We ran r²SCAN+rVV10 on NbBaTlSe4 (space group No. 11) and found that its energy above the convex hull is 14 meV atom⁻¹, its atomization energy per atom is 4.40 eV/atom, its density is 5.52 g/cm3 and its ΔHf (incl. SOC) is -1.209 eV/atom.
We ran r²SCAN+rVV10 on Sn3As2Te2S4 (space group R-3m) and found that its shear modulus μ is 26.4 GPa, its modulus of elasticity in tension is 66.0 GPa, its ν is 0.25, its density is 5.42 g/cm3, its incompressibility K is 41.8 GPa and its universal anisotropy factor AU is 1.2.